Computed values

1. CoNiPt2 (Pmmm), biaxial ε∥ = -4.5%, (001) plane: DFT-PBE D(E) averaged from about 0.2 eV below to about 0.2 eV above EF 1.238 states/eV per atom, average electron speed at the Fermi level 3.077 10⁵ m/s, spin polarization near the Fermi level -37.52 %, largest on-site spin moment 1.812 μ_B
2. Ag5In4Sn (Cm), biaxial ε∥ = +1%, (010) plane: r2SCAN+D3(BJ) D(E) averaged from about 0.2 eV below to about 0.2 eV above EF 0.316 states/eV per atom
3. IrNiSi4 (R-3m), at 2 GPa: DFT-PBEsol D(E) averaged from about 0.2 eV below to about 0.2 eV above EF 0.217 states/eV per atom
4. N5Nb2TaTi2 (C2/m), biaxial ε∥ = +2%, (010) plane: vdW-DF2 D(E) averaged from about 0.2 eV below to about 0.2 eV above EF 0.442 states/eV per atom